Computed values

crystal  system  functional  remark  result
NH2/H-terminated Si(100)-(2×1) (one of each per dimer, all NH2 on the same side of the dimer row)  reaction NH2* + BuSH → SBu* + NH3 (BuSH = butanethiol), cell footprint 1.18 nm², gas pressure set to 10 Pa  transition-state theory on optB88-vdW//r²SCAN+rVV10  r2SCAN+rVV10 missed its lab check on sticking probabilities  Arrhenius activation energy referenced to the adsorbed state at 250 °C 0.57 eV; log k (base 10, k in s⁻¹) for the surface reaction from the adsorbed state at 250 °C 4.7; log10 of the reverse rate constant in s⁻¹ at 250 °C 4.7; log10 of the reactive uptake coefficient at 250 °C -6.5
amorphous Al2O3 with 7.2 OH/nm²  reaction C2H2N3* + H2 → triazole + H* at a full inhibitor layer of 1,2,4-triazole (bound by triazole + OH* → C2H2N3* + H2O; 2.7 per nm²), cell footprint 1.11 nm², gas pressure set to 10 Pa  transition-state theory on rev-vdW-DF2//r²SCAN+rVV10  r2SCAN+rVV10 missed its lab check on layers' densities and losses; one patch of a glass that a learned potential made; the slab has a lower form  Arrhenius activation energy referenced to the adsorbed state at 250 °C 2.55 eV; log k (base 10, k in s⁻¹) for the surface reaction from the adsorbed state at 250 °C -12.7; log10 of the reverse rate constant in s⁻¹ at 250 °C 7.1; −k_B d ln k_des/d(1/T) of the gaseous product at 250 °C 0.66 eV; base-10 logarithm of the product desorption rate constant in s⁻¹ at 250 °C 11.8; log10 of the reactive uptake coefficient at 250 °C -27.3
non-crystalline Si3N4 with 4.3 surface NH2 and 4.3 surface NH per square nanometer  reaction C2F3O2* + H2O → CF3COOH + OH* at a full inhibitor layer of CF3COOH (bound by CF3COOH + NH2* → C2O2F3* + NH3; 3.4 per nm²), cell footprint 1.16 nm², gas pressure set to 10 Pa  transition-state theory on HSE06-D3(BJ)//r²SCAN+rVV10  r2SCAN+rVV10 missed its lab check on layers' densities and losses; a higher saddle may lie on the way; its edge-sharing tetrahedra may be unusually reactive; one patch of a glass that a learned potential made; the slab has a lower form  Arrhenius activation energy referenced to the adsorbed state at 250 °C 0.80 eV; log k (base 10, k in s⁻¹) for the surface reaction from the adsorbed state at 250 °C 3.1; log10 of the reverse rate constant in s⁻¹ at 250 °C 1.3; log10 of the reactive uptake coefficient at 250 °C -7.6
amorphous Ta2O5 with 4.7 OH per nm²  reaction Ru(tmm)(CO)3 → Ru(tmm)(CO)2* + CO (Ru(tmm)(CO)3 = tricarbonyl(trimethylenemethane)ruthenium) at a full inhibitor layer of acetylacetone (enol) (bound by Hacac + OH* → C5H7O2* + H2O; 3.1 per nm²), 1.27 nm² cell, gas at 10 Pa  transition-state theory on r²SCAN+rVV10  not checked against measurements; an unconfirmed saddle; one patch of a glass that a learned potential made; the slab has a lower form; with estimated vibrations  Arrhenius activation energy referenced to the adsorbed state at 250 °C 2.00 eV; log10 of the frequency factor for reaction of the adsorbed molecule in s⁻¹ at 250 °C 12.8; log k (base 10, k in s⁻¹) for the surface reaction from the adsorbed state at 250 °C -6.5; log10 of the reverse rate constant in s⁻¹ at 250 °C 7.9; log10 of the reactive uptake coefficient at 250 °C -18.2
amorphous HfO2 with 6.7 OH/nm²  reaction OH* + BuCCH → C6H9* + H2O (BuCCH = 1-hexyne), cell footprint 1.19 nm², gas pressure set to 10 Pa  transition-state theory on r²SCAN+rVV10  this method missed its lab check on sticking probabilities; one patch of a glass that a learned potential made  Arrhenius activation energy referenced to the adsorbed state at 250 °C 0.92 eV; log10 of the frequency factor for reaction of the adsorbed molecule in s⁻¹ at 250 °C 12.3; log k (base 10, k in s⁻¹) for the surface reaction from the adsorbed state at 250 °C 3.4; log10 of the reverse rate constant in s⁻¹ at 250 °C 10.7; log10 of the reactive uptake coefficient at 250 °C -7.3
bare C54-TiSi2(001)  reaction BuPO3H2 → O2P(OH)Bu* + H* (by O-H scission; BuPO3H2 = butylphosphonic acid), 1.57 nm² cell, gas at 10 Pa  transition-state theory on rev-vdW-DF2//r²SCAN+rVV10  this method missed its lab check on sticking probabilities; the slab has a lower form  Arrhenius activation energy referenced to the adsorbed state at 250 °C 0.42 eV; log k (base 10, k in s⁻¹) for the surface reaction from the adsorbed state at 250 °C 9.6; log10 of the reactive uptake coefficient at 250 °C 0.0
amorphous SiO2 with 4.1 OH/nm²  reaction [C4H10O3P]* + Ru(chd)(CO)3 → [C4H10O3P]Ru(chd)(CO)2* + CO (Ru(chd)(CO)3 = tricarbonyl(1,3-cyclohexadiene)ruthenium) at a full inhibitor layer of butylphosphonic acid (bound by BuPO3H2 + OH* → PC4H10O3* + H2O; 3.4 per nm²), cell footprint 1.45 nm², gas pressure set to 10 Pa  transition-state theory on optB88-vdW//r²SCAN+rVV10  not checked against measurements; from a constrained structure, not a true saddle; one patch of a glass that a learned potential made; the slab has a lower form; with estimated vibrations  Arrhenius activation energy referenced to the adsorbed state at 250 °C 1.65 eV; log k (base 10, k in s⁻¹) for the surface reaction from the adsorbed state at 250 °C -2.0; log10 of the reverse rate constant in s⁻¹ at 250 °C 9.4; log10 of the reactive uptake coefficient at 250 °C -12.6
bare W(110)  reaction MoCl5 → MoCl4* + Cl* at a full inhibitor layer of 1,3-diisopropylimidazol-2-ylidene (bound by IiPr → C9H15N2* + ½ H2; 1.3 per nm²), 1.48 nm² cell, gas at 10 Pa  transition-state theory on rev-vdW-DF2//r²SCAN+rVV10  not checked against measurements; an unconfirmed saddle; the inhibitors move aside, over an unknown barrier; with estimated vibrations  Arrhenius activation energy referenced to the adsorbed state at 400 °C 0.17 eV; log k (base 10, k in s⁻¹) for the surface reaction from the adsorbed state at 400 °C 12.0; log10 of the reactive uptake coefficient at 400 °C 0.0
Cu(111) (clean surface)  reaction [C2H3O2]* + AlMe2(OiPr) → Me* + [C2H3O2]AlMe(OiPr)* (AlMe2(OiPr) = isopropoxodimethylaluminium) at a full inhibitor layer of acetic acid (bound by AcOH → C2H3O2* + ½ H2; 6.7 per nm²), less one molecule per cell,, cell footprint 1.48 nm², gas pressure set to 10 Pa  transition-state theory on optB88-vdW//r²SCAN+rVV10  not checked against measurements; with estimated vibrations  Arrhenius activation energy referenced to the adsorbed state at 250 °C 0.64 eV; log k (base 10, k in s⁻¹) for the surface reaction from the adsorbed state at 250 °C 6.9; log10 of the reverse rate constant in s⁻¹ at 250 °C -1.3; log10 of the gross forward rate per site in s⁻¹ at 250 °C, not corrected for the reverse reaction 3.9
bare Ru(0001)  reaction Ti(NMe2)4 → C8H23N4Ti* + H* (by C-H scission; Ti(NMe2)4 = tetrakis(dimethylamido)titanium) at a full inhibitor layer of bis(dimethylamino)dimethylsilane (bound by SiMe2(NMe2)2 → SiC6H17N2* + ½ H2; 1.9 per nm²), 1.57 nm² cell, gas at 10 Pa  transition-state theory on r²SCAN+rVV10  not checked against measurements; the inhibitors move aside, over an unknown barrier; with estimated vibrations  Arrhenius activation energy referenced to the adsorbed state at 250 °C 1.02 eV; log10 of the frequency factor for reaction of the adsorbed molecule in s⁻¹ at 250 °C 8.1; log k (base 10, k in s⁻¹) for the surface reaction from the adsorbed state at 250 °C -1.7; log10 of the reverse rate constant in s⁻¹ at 250 °C 8.4; log10 of the reactive uptake coefficient at 250 °C -14.9
bare Mo(110)  reaction InMe3 → InMe2* + Me* (InMe3 = trimethylindium) at a full inhibitor layer of butanethiol (bound by BuSH → C4H9S* + ½ H2; 5.9 per nm²), 1.54 nm² cell, gas at 10 Pa  transition-state theory on optB88-vdW//r²SCAN+rVV10  not checked against measurements; a higher saddle may lie on the way; from a constrained structure, not a true saddle; the inhibitors move aside, over an unknown barrier; with estimated vibrations  Arrhenius activation energy referenced to the adsorbed state at 250 °C 2.40 eV; log k (base 10, k in s⁻¹) for the surface reaction from the adsorbed state at 250 °C -12.4; log10 of the reverse rate constant in s⁻¹ at 250 °C 9.2; log10 of the gross forward rate per site in s⁻¹ at 250 °C, not corrected for the reverse reaction -20.3
H-passivated Ge(100)-2×1 with each dimer atom bonded to one H  reaction Ge-H* + SiH3Me → Ge-SiH2Me* + H2 (SiH3Me = methylsilane), cell footprint 1.28 nm², gas pressure set to 10 Pa  transition-state theory on r²SCAN+rVV10  this method missed its lab check on sticking probabilities; other bonds change too  Arrhenius activation energy referenced to the adsorbed state at 250 °C 1.69 eV; log10 of the frequency factor for reaction of the adsorbed molecule in s⁻¹ at 250 °C 11.7; log k (base 10, k in s⁻¹) for the surface reaction from the adsorbed state at 250 °C -4.6; log10 of the reverse rate constant in s⁻¹ at 250 °C -8.0; log10 of the reactive uptake coefficient at 250 °C -18.1
pristine TiN(100)  reaction [CHO2]* + MoO2Cl2 → Cl* + [CHO2]MoO2Cl* at a full inhibitor layer of HCOOH (bound by HCOOH → CHO2* + ½ H2; 5.6 per nm²), cell footprint 1.78 nm², gas pressure set to 10 Pa  transition-state theory on optB88-vdW//r²SCAN+rVV10  not checked against measurements; from a constrained structure, not a true saddle; the constraint may raise the top; with estimated vibrations  Arrhenius activation energy referenced to the adsorbed state at 400 °C 0.87 eV; log k (base 10, k in s⁻¹) for the surface reaction from the adsorbed state at 400 °C 4.0; log10 of the gross forward rate per site in s⁻¹ at 400 °C, not corrected for the reverse reaction -4.7
bare Co(0001)  reaction Ru(EtCp)2 → C14H17Ru* + H* (by C-H scission; Ru(EtCp)2 = bis(ethylcyclopentadienyl)ruthenium) at a full inhibitor layer of acetylacetone (enol) (bound by Hacac → C5H7O2* + ½ H2; 2.7 per nm²), 1.47 nm² cell, gas at 10 Pa  transition-state theory on r²SCAN+rVV10  not checked against measurements; the inhibitors move aside, over an unknown barrier; with estimated vibrations  Arrhenius activation energy referenced to the adsorbed state at 250 °C 2.55 eV; log10 of the frequency factor for reaction of the adsorbed molecule in s⁻¹ at 250 °C 13.1; log k (base 10, k in s⁻¹) for the surface reaction from the adsorbed state at 250 °C -11.5; log10 of the reverse rate constant in s⁻¹ at 250 °C -0.5; log10 of the reactive uptake coefficient at 250 °C -23.4